First-principles data

Sr(OH)Cl [P63mc]; r2SCAN; field gradient Vzz (Cl) 1.23 ×10²¹ V/m²; field gradient's asymmetry (Cl) 0.00; quadrupole coupling size (Cl) 2.42 MHz; highest NQR line (Cl) 1.21 MHz
Ta2Co3Au2 [R-3m]; r2SCAN; field gradient Vzz (Ta) 23.6 ×10²¹ V/m²; field gradient's asymmetry (Ta) 0.00; quadrupole coupling size (Ta) 1811 MHz; highest NQR line (Ta) 388 MHz
K3LuF6 [C2/m]; r2SCAN; field gradient Vzz (Lu) -3.11 ×10²¹ V/m²; field gradient's asymmetry (Lu) 0.72; quadrupole coupling size (Lu) 263 MHz; highest NQR line (Lu) 53.2 MHz
Nb4NiRh4 [I4/mmm]; r2SCAN; field gradient Vzz (Nb) -1.56 ×10²¹ V/m²; field gradient's asymmetry (Nb) 0.84; quadrupole coupling size (Nb) 12.1 MHz; highest NQR line (Nb) 1.89 MHz; field gradient Vzz (Ni) -0.36 ×10²¹ V/m²; field gradient's asymmetry (Ni) 0.00
Rb2IrCl2F4 [C2/m]; r2SCAN; field gradient Vzz (Rb) -3.64 ×10²¹ V/m²; field gradient's asymmetry (Rb) 0.46; quadrupole coupling size (Rb) 11.7 MHz; highest NQR line (Rb) 6.08 MHz; field gradient Vzz (Cl) 21.4 ×10²¹ V/m²; field gradient's asymmetry (Cl) 0.04
CeMgTcN3 [P21/m]; r2SCAN; field gradient Vzz (Mg) 1.53 ×10²¹ V/m²; field gradient's asymmetry (Mg) 0.38; quadrupole coupling size (Mg) 7.35 MHz; highest NQR line (Mg) 2.15 MHz; field gradient Vzz (Tc) 8.68 ×10²¹ V/m²; field gradient's asymmetry (Tc) 0.23
ordered TiNiIrGa0.5Al0.5 [P-4m2]; r2SCAN; field gradient Vzz (Ni) -5.07 ×10²¹ V/m²; field gradient's asymmetry (Ni) 0.12; quadrupole coupling size (Ni) 19.9 MHz; highest NQR line (Ni) 9.95 MHz; field gradient Vzz (Ga) 2.46 ×10²¹ V/m²; field gradient's asymmetry (Ga) 0.00
β-Rb2C2O4; r2SCAN; field gradient Vzz (Rb) 2.44 ×10²¹ V/m²; field gradient's asymmetry (Rb) 0.32; quadrupole coupling size (Rb) 7.86 MHz; highest NQR line (Rb) 4.00 MHz; field gradient Vzz (C) 3.85 ×10²¹ V/m²; field gradient's asymmetry (C) 0.19
Pb4Bi2Te7 [R-3m]; r2SCAN+rVV10; field gradient Vzz (Bi) -0.27 ×10²¹ V/m²; field gradient's asymmetry (Bi) 0.00; quadrupole coupling size (Bi) 2.75 MHz; highest NQR line (Bi) 0.459 MHz
sulvanite-type Cu3TaSe4; r2SCAN; field gradient Vzz (Cu) -1.47 ×10²¹ V/m²; field gradient's asymmetry (Cu) 0.00; quadrupole coupling size (Cu) 7.84 MHz; highest NQR line (Cu) 3.92 MHz; field gradient Vzz (Ta) 0.00 ×10²¹ V/m²; field gradient Vzz (Se) -7.64 ×10²¹ V/m²
Mg2Zr3NiIr2Al [Amm2]; r2SCAN; field gradient Vzz (Mg) 0.64 ×10²¹ V/m²; field gradient's asymmetry (Mg) 0.77; quadrupole coupling size (Mg) 3.06 MHz; highest NQR line (Mg) 0.841 MHz; field gradient Vzz (Ni) 2.10 ×10²¹ V/m²; field gradient's asymmetry (Ni) 0.69
CuAgZnAl [P4mm]; r2SCAN; field gradient Vzz (Zn) 1.28 ×10²¹ V/m²; field gradient's asymmetry (Zn) 0.00; quadrupole coupling size (Zn) 3.78 MHz; highest NQR line (Zn) 1.13 MHz; field gradient Vzz (Al) 0.03 ×10²¹ V/m²
Li4PbGeO6 [C2]; r2SCAN; field gradient Vzz (Pb) 12.2 ×10²¹ V/m²; field gradient's asymmetry (Pb) 0.15; field gradient Vzz (Ge) -0.69 ×10²¹ V/m²; field gradient's asymmetry (Ge) 0.39; quadrupole coupling size (Ge) 3.27 MHz; highest NQR line (Ge) 0.538 MHz
Sr4PSe2Cl [I4/mmm]; r2SCAN+rVV10; field gradient Vzz (P) -1.99 ×10²¹ V/m²; field gradient's asymmetry (P) 0.00; field gradient Vzz (Se) 1.51 ×10²¹ V/m²; field gradient's asymmetry (Se) 0.00; field gradient Vzz (Cl) 0.162 ×10²¹ V/m²; field gradient's asymmetry (Cl) 0.00
RbAgBaI4 [P21/m]; r2SCAN+rVV10; field gradient Vzz (Rb) -1.68 ×10²¹ V/m²; field gradient's asymmetry (Rb) 0.33; quadrupole coupling size (Rb) 5.43 MHz; highest NQR line (Rb) 2.77 MHz; field gradient Vzz (Ag) -2.24 ×10²¹ V/m²; field gradient's asymmetry (Ag) 0.53
Na2MnF4 [Pbam]; r2SCAN+U; field gradient Vzz (Na) 0.60 ×10²¹ V/m²; field gradient's asymmetry (Na) 0.90; quadrupole coupling size (Na) 1.51 MHz; highest NQR line (Na) 0.853 MHz; field gradient Vzz (Mn) 3.17 ×10²¹ V/m²; field gradient's asymmetry (Mn) 0.84
Pt8Zn2Si [C2/m]; r2SCAN; field gradient Vzz (Zn) 4.24 ×10²¹ V/m²; field gradient's asymmetry (Zn) 0.54; quadrupole coupling size (Zn) 12.5 MHz; highest NQR line (Zn) 3.57 MHz; field gradient Vzz (Si) -1.58 ×10²¹ V/m²; field gradient's asymmetry (Si) 0.72
Mn3Al9Si [P6_3/mmc]; r2SCAN; field gradient Vzz (Mn) 2.48 ×10²¹ V/m²; field gradient's asymmetry (Mn) 0.70; quadrupole coupling size (Mn) 19.8 MHz; highest NQR line (Mn) 5.50 MHz; field gradient Vzz (Si) -5.37 ×10²¹ V/m²; field gradient's asymmetry (Si) 0.00
Sc6BiAs2Te3 [C2/m]; r2SCAN; field gradient Vzz (Bi) 7.24 ×10²¹ V/m²; field gradient's asymmetry (Bi) 0.08; quadrupole coupling size (Bi) 73.8 MHz; highest NQR line (Bi) 12.3 MHz; field gradient Vzz (As) -1.44 ×10²¹ V/m²; field gradient's asymmetry (As) 0.03
Y2Ru3Rh [R-3m]; r2SCAN; field gradient Vzz (Y) -0.93 ×10²¹ V/m²; field gradient's asymmetry (Y) 0.00; field gradient Vzz (Ru) 3.49 ×10²¹ V/m²; field gradient's asymmetry (Ru) 0.59; quadrupole coupling size (Ru) 38.8 MHz; highest NQR line (Ru) 11.0 MHz
SrMnCoP2 [I-4m2]; r2SCAN; field gradient Vzz (P) 1.75 ×10²¹ V/m²; field gradient's asymmetry (P) 0.38
Cr4OF11 [P-1]; r2SCAN+U; field gradient Vzz (O) -10.7 ×10²¹ V/m²; field gradient's asymmetry (O) 0.94; quadrupole coupling size (O) 6.65 MHz; highest NQR line (O) 1.77 MHz
BaCuTiSe3 [Cmcm]; r2SCAN; field gradient Vzz (Ba) 2.29 ×10²¹ V/m²; field gradient's asymmetry (Ba) 0.46; quadrupole coupling size (Ba) 13.1 MHz; highest NQR line (Ba) 6.75 MHz; field gradient Vzz (Cu) 0.172 ×10²¹ V/m²; field gradient's asymmetry (Cu) 0.68
Sr2PbCdCl8 [P2/m]; r2SCAN+rVV10; field gradient Vzz (Cd) 2.23 ×10²¹ V/m²; field gradient's asymmetry (Cd) 0.42